{"formula": "Ir(MeCp)(cod) adsorbed on Ir(111)", "case": "cod: 1,5-cyclooctadiene", "xc": "rev-vdW-DF2", "nearest surface Ir distance from adsorbate C [Å]": 2.11, "longest Ir-C bond length in the adsorbate [Å]": 2.35, "r_max(C–C), adsorbate-internal bonds [Å]": 1.54, "length of the Ir–H bond in the adsorbed state [Å]": 1.94, "length of the C–H bond in the adsorbed state [Å]": 1.27}